DFT results

| Formula | Space group | Theory | Remark | Magnetic moment per atom [μB per atom] |
|---|---|---|---|---|
| ZnGeO3 | Pnma | DFT (r2SCAN) | - | 0.00 |
| KAu<sub>2</sub>SbP<sub>2</sub> | #15 | r2SCAN+rVV10 | - | 0.00 |
| Cs<sub>2</sub>CaHgBr<sub>6</sub> | #225 | r2SCAN+rVV10 | - | 0.00 |
| BCl<sub>3</sub> | #176 | optB86b-vdW | - | 0.00 |
| NiTa2Se5 | Cmcm | r2SCAN+rVV10 | - | 0.00 |
| YBiCl<sub>6</sub> | #147 | r2SCAN+D4 | - | 0.00 |
| RbFeF<sub>4</sub> | #88 | r2SCAN+U | - | 0.00 |
| GdRuPO | #129 | DFT-PBE | - | 0.00 |
| β-tin Ge | #141 | DFT-PBE | - | 0.00 |
| BaAl<sub>2</sub>Si<sub>2</sub> | #164 | DFT-PBE | - | 0.00 |
| Ba<sub>3</sub>Fe<sub>2</sub>ReO<sub>9</sub> | #194 | DFT (r2SCAN) | the magnetic order is undecided | 0.00 |
| Fe2SbO6 | C2/m | DFT (r2SCAN) | - | 0.00 |
| BeB<sub>2</sub>O<sub>4</sub> | #122 | hybrid DFT (HSE06) | - | 0.00 |
| Na2FeScO4 | R-3m | r2SCAN+U | the magnetic order is undecided | 0.62 |
| (NH<sub>4</sub>)<sub>2</sub>NaAlF<sub>6</sub> | #225 | DFT (r2SCAN) | - | 0.00 |
| Cu<sub>2</sub>ThSe<sub>3</sub> | #63 | hybrid DFT (HSE06) | - | 0.00 |
| VGa | #123 | DFT (r2SCAN) | - | 0.00 |
| ZrMn<sub>2</sub>Fe<sub>4</sub>Ga<sub>6</sub> | #71 | DFT (r2SCAN) | - | 1.01 |
| Ra<sub>2</sub>NdBiO<sub>6</sub> | #166 | DFT (r2SCAN) | 4f moments left out | 0.00 |
| RbAgFeF<sub>6</sub> | #47 | r2SCAN+U | - | 0.00 |
| Mo<sub>2</sub>BrF<sub>5</sub> | #109 | r2SCAN+U | - | 0.00 |
| Be<sub>2</sub>As<sub>2</sub>O<sub>7</sub> | #162 | r2SCAN+rVV10 | - | 0.00 |
| AgInZr2S6 | P-31m | hybrid DFT (HSE06) | - | 0.00 |
| CuInTe2 | I-42d | hybrid DFT (HSE06) | - | 0.00 |
| CuSiO3 | Pmma | vdW-DF3-opt2 | - | 0.00 |
| Y<sub>2</sub>Cu<sub>9</sub>Al<sub>8</sub> | #166 | DFT-PBE | - | 0.00 |
| Cs2InBi | I41cd | DFT (r2SCAN) | - | 0.00 |
| LiCo(CN<sub>2</sub>)<sub>2</sub> | #15 | r2SCAN+rVV10 | - | 0.00 |
| Al<sub>2</sub>Se<sub>3</sub> | #9 | hybrid DFT (HSE06) | - | 0.00 |
| Hf<sub>5</sub>Pt<sub>3</sub>B | #193 | r2SCAN+rVV10 | - | 0.00 |
| CuGeI<sub>3</sub> | #156 | r2SCAN+D4 | - | 0.00 |
| Tl<sub>2</sub>Sn<sub>3</sub>Se<sub>4</sub> | #8 | DFT (r2SCAN) | - | 0.00 |